First-principles data

When the (110) Li2ClF surface (P4/mmm) (7.1 Å thick) is calculated with PBEsol, the electron affinity is 1.15 eV.